Simulation summary

According to PBEsol ΔSCF on r²SCAN+rVV10 geometries, a surface Ga atom (bonded to 4 O, and to 2 O of the adsorbate; 1.9 Å below the adsorbate-free surface's top heavy atom) beside the adsorbed product of the step OH* + AcOH → OAc* + H2O on hydroxyl-covered β-Ga$_2$O$_3$(010) slab with 5.8 terminal and 5.8 bridging OH per nm² of surface (at a coverage of 0.73/nm²) (remark: its lab check passed, but had no case like this; the product may have lower forms) has a ΔE$_B$(Ga 2p3/2) relative to the substrate line of 0.06 eV.